First-principles data

vacuum-separated HfO<sub>2</sub> (101) slab containing 8 cation planes and constructed from the non-centrosymmetric orthorhombic structure (space group Pca2_1), polar axis c, with 1 × (NH2⁻ added on the positive face and H⁺ added on the negative face) per 36 Å² cell; LDA on r2SCAN+rVV10 geometries (remark: not checked against measurements; the bare film is only metastable); adsorption energy ΔE<sub>ads</sub> of NH<sub>3</sub> on the bare slab, normalized per pair of surface charges added (negative if stabilizing) -2.993 eV
uncovered, distorted (100) face of TaN in its cubic phase, surface Ta atom (bonded to 5 N, and to S of the adsorbate; 0.1 Å below the adsorbate-free surface's top heavy atom) beside reacted SF4 (split into S (on Ta) and 4 × F (on Ta)), coverage 0.65 per nm²; r2SCAN ΔSCF on r2SCAN+rVV10 geometries (remark: its lab check passed, but had no case like this; the thin slab distorts; the surface is metastable, as it has a lower form; the slab is probably too thin, so it may be 0.4 eV off; its calibration, in a metal, may not carry over; other products may be lower); Ta 4f7/2 binding energy (referenced to the Fermi level, calibrated to one measured line) 24.51 eV
monoclinic ZrO2 (P21/c), Ga on Zr's site next to La on Zr's site, charge -1, spin 1/2, about C1 symmetry, nucleus: Ga with 5 O at 1.91 to 2.05 Å, part of the defect, 2.89 Å from the atom with the most spin; r2SCAN on HSE06 geometries (remark: this charge is never the stable one; the isotropic part lacks core polarization; in a test radical the isotropic part was over 25% off the all-electron value); gallium-69 contact hyperfine constant -40.7 MHz; axial hyperfine coupling constant b of ⁶⁹Ga (with A∥ = a + 2b) 0.58 MHz
glassy GeSe, reaction Ge-Ge + H2O → Ge-OH + H-Ge of one molecule with one Ge-Ge bond, at one 2.5 Å bond picked as typical, with the attacked Ge bonded to 2 Se and 2 Ge, and the leaving Ge to 2 Se and 2 Ge at angles of 92°, 99° and 144° to the bond, with the molecule beside it, before it reacts; r2SCAN+rVV10 (remark: a learned potential made the glass); Ge···Ge separation between the attacked centre and the departing atom 2.50 Å; d(Ge–O) between the attacked atom and the O from the molecule 4.61 Å; O–H distance (O from the molecule, H the transferred atom) 0.98 Å; distance of the transferred hydrogen atom from the leaving germanium atom 4.14 Å
ZrSiO<sub>4</sub> (I4<sub>1</sub>/amd), F replacing O complexed with Y replacing Zr, in its lowest form at each charge; HSE (remark: the supercell may bias an open shell's anisotropy; not checked against measurements); ∂E^f/∂ε<sub>biax</sub>, (001) plane, tensile ε > 0, q = +1, E<sub>F</sub> = VBM -148 meV/%; minimum ∂E<sub>form</sub>/∂ε over orientations, uniaxial tension along [100] with lateral relaxation, charge state +1, Fermi level at E<sub>v</sub> -93 meV/%; strain coefficient of the formation energy (tension positive) for uniaxial loading along [100] with free lateral relaxation, most positive over orientations, charge +1, Fermi level at E<sub>V</sub> -49 meV/%
reaction AlH3(N(CH3)3)* → AlH3* + N(CH3)3* on Al/Sc-terminated Al3Sc(111) precovered with 5.2 I per nm², 1.16 nm² cell; r2SCAN+rVV10//rev-vdW-DF2 (remark: the same calculation in rev-vdW-DF2 missed its lab check on clean surfaces' barriers; the layer rearranges into a higher form than its reference, and a lower one may exist; no saddle was found on the path); energy barrier of the proposed pathway from the adsorbed reactant 1.24 eV
H interstitial in an amorphous In-Ga mixed oxide (In:Ga = 3:1 by moles of metal), charge +1, as a hydroxyl whose O is bonded to In at 2.16 Å, In at 2.36 Å, In at 2.47 Å, with the next O 1.98 Å from H; r²SCAN (remark: a learned potential made the glass; this method's wavenumbers just missed their lab check); O-H stretching vibration wavenumber without anharmonic correction 3466 cm⁻¹; length of the O–H bond 0.979 Å; Bader charge on H 0.60 e
the reaction CH3CH(CH3)OH* → CH3C(CH3)OH* + H* on Ru(0001) precovered with 1.3 cod per nm², 1.59 nm² cell, cod: 1,5-cyclooctadiene; RPBE//rev-vdW-DF2 (remark: any barrier to entering the layer is left out); transition-state level on the energy profile, with the gas-phase reactant as zero 1.33 eV
Ti<sub>3</sub>SiC<sub>2</sub> (P6<sub>3</sub>/mmc), vacancy-assisted Au migration, on Si's site, paired with a vacancy of Si; RPBE on r2SCAN geometries (remark: not checked against measurements; activation energies built on it missed their lab check); barrier to migration parallel to the (001) plane 0.57 eV; maximum saddle-point energy of the dopant-moving jumps, with the lowest dopant–vacancy pair as zero 0.22 eV
initially bare tetragonal SrTiO3(001), TiO2-ended, after replacing 7.4 O per nm² by S, reaction O(surface) + 1/2 S2(g) → S(surface) + 1/2 O2(g), 1.21 nm² cell; r2SCAN+rVV10 (remark: not checked against measurements; a rebuilt layer, which a real surface needn't reach); mean energy change of the reaction on going from zero to this coverage 1.83 eV
bare α-Al2O3(0001), Co atom (bonded to 5 C and Co) of intact adsorbed dicobalt hexacarbonyl tert-butylacetylene, coverage 0.73 per nm²; PBEsol ΔSCF on r2SCAN+rVV10 geometries (remark: not checked against measurements; a bond of the surface opens; less sure for a transition metal in a compound); core-level Co 2p3/2 binding-energy shift (relative to Co bonded to 5 C and Co in gaseous CCTBA) -0.08 eV
unpassivated GaSb(110) surface, etch step CH2F2(g) → CH2F (on 1 Sb) + F (on 1 Ga) (CH2F2 breaking its C-F bond), 1.58 nm² cell; rev-vdW-DF2//r2SCAN+rVV10 (remark: not checked against measurements); forward barrier from the adsorbed state 0.80 eV; transition state energy E<sub>TS</sub> referenced to the free reactants 0.55 eV; E<sub>a</sub>,rev 1.26 eV; largest energy rise from any state to a later one on the reaction profile (overall barrier) 0.80 eV
otherwise adsorbate-free GaAs(110) surface, reaction AsH3(g) + Cl* → AsH2* + HCl(g) (exchange with a surface group; the molecule's H atom bonds to the surface group's Cl atom, and the rest of the molecule stays on the surface) at a surface Ga atom, a neighbouring As bears H, 1.35 nm² cell; transition-state theory on ωB97M-V//r2SCAN+rVV10 (remark: not checked against measurements; the barrier may be largely the molecule's release from another site; the products lie above the transition state); log10(rate/s⁻¹) per free site from the gas at 1 Torr, 400 °C -3.4; log10(rate/s⁻¹) per free site from the gas at 1 Torr, 550 °C -2.4; log10(rate/s⁻¹) per free site from the gas at 1 Torr, 700 °C -1.6; log k (base 10, s⁻¹) referenced to the adsorbed state, T = 400 °C 0.8; log k (base 10, s⁻¹) referenced to the adsorbed state, T = 550 °C 2.9; log k (base 10, s⁻¹) referenced to the adsorbed state, T = 700 °C 4.4
diamond-cubic Ge, substitutional Cd dopant, at the measured lattice, charge -1, spin 1/2, about Cs symmetry, nucleus: Cd with 4 Ge at 2.51 to 2.58 Å, part of the defect, 2.58 Å from the atom with the most spin; HSE (remark: probably depends on the cell's size; sensitive to the k-mesh); site spin magnetisation (Voronoi-cell integration) 0.085 electrons; spin-up minus spin-down s occupation in the atom's PAW sphere -0.002 electrons; atomic p spin population ρ<sub>p</sub> (PAW sphere) 0.048 electrons; d-orbital spin population in the atom's PAW sphere 0.011 electrons; f-electron spin density integrated over the atomic PAW sphere 0.001 electrons
amorphous HfO<sub>2</sub>/amorphous In<sub>3</sub>GaZn<sub>2</sub>O<sub>8</sub> heterostructure, Hf atom (bonded to 6 O at 2.04 to 2.20 Å; 2.4 Å from the defect's centre; 1.3 Å into the amorphous HfO2 from the interface) at an O vacancy (charge 0; 0.7 Å into the amorphous In3GaZn2O8 from the interface) in a stack; r2SCAN ΔSCF on HSE06 geometries (remark: atoms' shifts narrowly missed their lab check; one small model of the interface; the frozen core made Hf's shifts 21% too large in test molecules); ΔE<sub>B</sub>(Hf 4f) referenced to the average line position inside the a-HfO<sub>2</sub> layer without the defect -0.16 eV
a-In-Ga-O (cation ratio In:Ga = 1:5), O atom (bonded to 1 In and 3 Ga; 3.84 Å from the defect) at an O vacancy (charge +2; the missing O was bonded to 3 Ga; nearest metals Ga at 2.1 Å, Ga at 2.5 Å, Ga at 2.8 Å, Ga at 3.1 Å and Ga at 3.2 Å); r²SCAN (remark: such values missed their lab check; a learned potential made the glass); C_Q (e²qQ/h) of ¹⁷O 1.63 MHz; electric field gradient asymmetry parameter 0.88
MgZnO2 (Pmc21) with Hf on 12.5% of the Mg sites (2.6×10²¹ cm⁻³), ordered alloy, periodic array of neutral dopants, at the undoped r2SCAN lattice, site symmetry m, no spin-orbit coupling; HSE06 on r2SCAN geometries (remark: not checked against measurements); computed undoped host band gap 3.845 eV
antipolar orthorhombic (Pbca) Hf<sub>0.25</sub>Zr<sub>0.75</sub>O<sub>2</sub> doped with 6.25 cat.% La, charge-compensated by oxygen vacancies on 1.56% of the O sites, stress-free, one quasi-random Zr23Hf7La2O63 cell; GGA-PBEsol (remark: not checked against measurements); minimum pseudocubic lattice parameter 5.044 Å; pseudocubic lattice parameter b<sub>pc</sub>, with a<sub>pc</sub> ≤ b<sub>pc</sub> ≤ c<sub>pc</sub> 5.110 Å; longest pseudocubic lattice parameter 5.268 Å
wurtzite AlN (P63mc), B on Al's site next to a vacancy of N, charge +2, spin 1/2, about Cs symmetry, nucleus: Al with 4 N at 1.88 to 1.91 Å, 3.0 Å from the atom with the most spin, mean of 2 alike; PBEsol on HSE06 geometries (remark: the sign means little, as η is near 1); ²⁷Al quadrupolar coupling constant -2.22 MHz
amorphous In-Ga-Zn-O (In:Ga:Zn = 4:1:1), O atom (bonded to 3 In; 2.96 Å from the defect) at an O vacancy holding one H (charge +1; as H on metal; the missing O was bonded to 2 In and 1 Ga; nearest metals Ga at 1.7 Å, In at 2.4 Å, In at 2.6 Å, In at 3.3 Å and In at 3.6 Å); r²SCAN (remark: such values missed their lab check; a learned potential made the glass); C_Q (e²qQ/h) of ¹⁷O 4.92 MHz; electric field gradient asymmetry parameter 0.62
β-Si<sub>3</sub>N<sub>4</sub>(10-10) with 4.5 NH<sub>2</sub>/nm² and 4.5 NH/nm², band of the antisymmetric N-H stretch of hydrogen-bonded NH2 bonded to Si (2 modes per cell) at the reacting site before the step N-H* + SiMe3(NMe2) → N-SiMe3* + HNMe2, 1.3 nm² cell; HSE06-D3(BJ) (remark: such values missed their lab check in r2SCAN+rVV10); intensity-weighted centroid of the harmonic frequencies 3583 cm⁻¹
amorphous In-Ga-Zn-O (In:Ga:Zn = 5:1:3), O atom (bonded to 4 In; 3.42 Å from the defect) at an O vacancy (charge +2; the missing O was bonded to 2 In and 2 Zn; nearest metals Zn at 2.4 Å, In at 2.6 Å, Zn at 2.6 Å, In at 2.7 Å and In at 3.3 Å); r²SCAN (remark: not checked against measurements; a learned potential made the glass; includes a lasting rearrangement of the glass; without the cell's charged background, about 0.2 eV higher per unit of positive charge; with the core hole its sign may differ); ΔE<sub>B</sub>(O 1s, initial state) with respect to the pristine-film O average 0.10 eV; initial-state O 1s core-level binding energy shift relative to the same atom in the defect-free structure -0.13 eV
monoclinic (P21/c) ZrO2 with Sr on 6.25% of the cation sites and compensating vacancies on 3.12% of the O sites, clamped to the polar phase's (001) plane at -2% biaxial strain, in its own lowest orientation, one quasi-random Zr30Sr2O62 cell; GGA-PBEsol (remark: not checked against measurements); film energy relative to the polar orthorhombic phase (Pca2_1) film -1.6 meV per formula unit
single As vacancy near where Al<sub>2</sub>O<sub>3</sub> meets the Ga-terminated (001) face of GaAs, 4.7 Å into the GaAs from interface 1, the upper cation-terminated (001) face of GaAs against Al2O3, at a site bonded to 4 Ga, Fermi level at the VBM of GaAs, against grey As; HSE (remark: one site in one model; not checked against measurements); E^f (q = +2) 3.28 eV; E^f (q = +1) 3.01 eV; E^f (q = 0) 3.73 eV; E^f (q = -1) 4.39 eV
C<sub>5</sub>H<sub>10</sub>NO<sub>2</sub>S⁻ binding to [Cu(H<sub>2</sub>O)<sub>4</sub>]⁺ in water to give [Cu(C<sub>5</sub>H<sub>10</sub>NO<sub>2</sub>S)(H<sub>2</sub>O)<sub>2</sub>] with release of 2 H<sub>2</sub>O, ligand, in any protonation state: L-methioninate; ωB97M-V/SMD//B3LYP-D4 with no outer waters (remark: this method missed its lab check; the method's mean absolute error on like measurements is 9.3 log units); log K for binding at 25 °C 13.1; standard free energy of reaction (ΔG°_r, 25 °C) -74.9 kJ/mol
gaseous HfH(iPr)3, name: hydridotriisopropylhafnium; binary-encounter-Bethe (BEB) theory on Hartree-Fock orbitals with an ωB97M-V threshold (remark: not checked against measurements); ionization rate constant K<sub>iz</sub> for Maxwellian electrons at T<sub>e</sub> = 2 eV 1.2e-15 m³/s; ionization rate constant K<sub>iz</sub> for Maxwellian electrons at T<sub>e</sub> = 3 eV 8e-15 m³/s
wurtzite-structure AlN containing 12.5 at.% beryllium and 12.5 at.% zirconium relative to total cations, stress-free, one quasi-random Al36Be6Zr6N48 cell, uniform polarization reversal through the layered hexagonal structure; GGA-PBEsol (remark: the same calculation in r2SCAN+rVV10 missed its lab check; real films switch at far lower fields); intrinsic coercive field from max. dE/dP along the path, forward switching 16.9 MV/cm; intrinsic E<sub>c</sub> from the steepest slope of the path (backward) 17.1 MV/cm
clean GaAs(110) surface, reaction Ga(CH3)3(g) → Ga(CH3)2* + CH3* (dissociative adsorption; Ga(CH3)2 goes to the P atom and CH3 to the Ga atom) at two bonded surface atoms (bare Ga and bare P), 1.35 nm² cell; r2SCAN+rVV10 (remark: not checked against measurements); E<sub>ads</sub> before reaction (negative = bound) -1.09 eV; energy of reaction, from isolated reactants to product -1.58 eV
non-crystalline In<sub>2</sub>O<sub>3</sub>, O atom (neighbours In at 2.20 Å (which has 4 O), In at 2.23 Å (6 O), In at 2.32 Å (5 O), In at 2.42 Å (5 O); 2.43 Å from the defect) at an O vacancy holding one H (charge +1; as H on metal; the missing O was bonded to 3 In; nearest metals In at 2.1 Å, In at 2.2 Å, In at 2.3 Å, In at 3.1 Å and In at 3.2 Å); r²SCAN (remark: such values missed their lab check; a learned potential made the glass; the sign means little, as η is near 1); C_Q (e²qQ/h) of ¹⁷O 2.22 MHz; electric field gradient asymmetry parameter 0.90
AlGaSb<sub>2</sub> (P-4m2), Si replacing Ga, an ordered alloy; r2SCAN+rVV10 with HSE06 band edges + a hydrogenic model with r2SCAN's band mass (remark: spin-orbit coupling matters here, and is left out; this method missed its lab check); (+1/0) thermodynamic transition level above the valence band edge 1.08 eV; (+1/0) thermodynamic transition level below the conduction band edge 0.01 eV
CaF<sub>2</sub> surface with (111) orientation, reaction Ca* + 2 F* + C2H6(g) → Ca vacancy + CaF(C2H5)(g) + HF(g) at a top Ca atom (originally bonded to 7 F), 1.52 nm² cell; rev-vdW-DF2//r2SCAN+rVV10 (remark: r2SCAN+rVV10 missed its lab check on which materials etch); energy change of the overall reaction per etched atom 8.80 eV
a-Ga-Zn-O (cation ratio Ga:Zn = 5:1), O atom (bonded to 2 Ga and 2 Zn; 2.81 Å from the defect) at an O vacancy (charge 0; the missing O was bonded to 3 Ga; nearest metals Ga at 1.5 Å, Ga at 1.6 Å, Ga at 2.3 Å, Ga at 3.4 Å and Ga at 3.4 Å); r²SCAN (remark: not checked against measurements; a learned potential made the glass; with the core hole its sign may differ); ΔE<sub>B</sub>(O 1s, initial state) with respect to the pristine-film O average 0.13 eV; initial-state O 1s core-level binding energy shift relative to the same atom in the defect-free structure 0.01 eV